Task: estimate the DD-PBE0 on HSE06 geometries result for a Fe atom occupying a Ga lattice site complexed with a Ca atom occupying a Ga lattice site in gallium(III) nitride (charge -1, spin 5/2, about Cs symmetry, nucleus: Ca with 4 N at 2.22 to 2.24 Å, part of the defect, 3.17 Å from the atom with the most spin).
Answer: ⁴³Ca nuclear quadrupole coupling constant -0.47 MHz and Voronoi spin population of the atom 0.013 electrons

Q: What does r2SCAN ΔSCF on r2SCAN+rVV10 geometries give for a surface Hf atom (bonded to 6 O, and to F of the adsorbate; 1.0 Å below the adsorbate-free surface's top heavy atom; Hf-O 2.06 to 2.27 Å, Hf-adsorbate F 1.99 Å; one of 2 alike) beside reacted NF3 (split into NO (with O from the slab, on O) and 3 × F (on Hf)) on surface-hydroxylated m-HfO2(001) (7.6 OH_br/nm²) (surface coverage 0.95 nm⁻²) (remark: its lab check passed, but had no case like this; its calibration, in a metal, may not carry over; other products may be lower; less sure for a transition metal in a compound)?
A: The BE(Hf 4f7/2) relative to E_vac of the surface prior to adsorption (single-line experimental calibration) is 21.88 eV.

Task: estimate the r2SCAN+rVV10 result for a surface W atom (bonded to 10 W, and to Ti and Br of the adsorbate; level with the adsorbate-free surface's top heavy atom; one of 4 alike) beside reacted TiBr4 (split into Br2Ti (on W) and 2 × Br (on W)) on bare W(110) (coverage 0.88 per nm²) (remark: other products may be lower).
Answer: shortest W–W bond length 2.70 Å, longest W-W bond distance 3.20 Å, d(W–Ti_ads) 2.64 Å and d(W–Br_ads) 2.74 Å

Task: estimate the r2SCAN result for C on N's site with added H near the interface of Si3N4 on the polar faces of GaN (at a depth of 3.9 Å in GaN, measured from interface 1 between its Ga face (0001) and Si3N4) (remark: one site in one model; not checked against measurements).
Answer: Eb (>0 bound) vs. interstitial H at 4.9 Å in GaN, EF = E_VBM(GaN) 0.07 eV, binding energy (positive if bound) relative to interstitial H 4.9 Å into the GaN, Fermi level at mid-gap of GaN 0.58 eV and Eb (positive = bound) vs. H_i at 4.9 Å depth in GaN, EF = E_CBM of GaN 0.58 eV

Task: estimate the HSE06 result for a Ta atom occupying a Zr lattice site complexed with a Sc atom occupying a Zr lattice site in m-zirconium dioxide (charge +1, spin 1/2, about C1 symmetry, nucleus: Sc with 7 O at 2.06 to 2.27 Å, part of the defect, 2.14 Å from the atom with the most spin) (remark: transition-metal guests' couplings missed their lab check).
Answer: a_iso(⁴⁵Sc) -13.7 MHz and axial ⁴⁵Sc HFC parameter b (A∥ = A_iso + 2b) 0.39 MHz

Q: What does ωB97X-D3(BJ) give for the transition state of the gas-phase protolysis Si(CH3)3(N(CH3)2) + CH3CH2OH → Si(CH3)3(OCH2CH3) + HN(CH3)2 (reaction path with spin multiplicity 1)?
A: The forming H–N bond length is 1.13 Å and the Mayer bond order of the forming H-N bond is 0.65.

Q: What does r2SCAN+rVV10 give for the reaction Ge-Ge + HCl → Ge-Cl + H-Ge of one molecule with one Ge-Ge bond in non-crystalline GeSe (d(Ge–Ge) = 2.58 Å, site selected for a low-lying TS, attacked Ge (3 Se + 1 Ge), leaving Ge (1 Se + 2 Ge, at 93° and 97° to the bond)) (remark: a learned potential made the glass; the attacked bond doesn't fully break)?
A: The zero-point energy correction to the transition-state energy relative to the free gas and the empty glass is -0.03 eV and the zero-point vibrational energy correction to the reaction energy (isolated molecule and bare glass as reactants) is 0.06 eV.

Task: estimate the HSE06 result for Ge on Ga's site next to N on O's site in beta-Ga2O3 (C2/m) (charge +1, spin 1/2, on the Ga site with 4 O at a mean 1.84 Å and the O site with 3 Ga at a mean 1.87 Å, about C1 symmetry, nucleus: Ga with 4 O at 1.83 to 1.86 Å, 3.42 Å from the atom with the most spin).
Answer: Voronoi spin population of the atom -0.001 electrons and local p-channel spin population (PAW-sphere projection) -0.001 electrons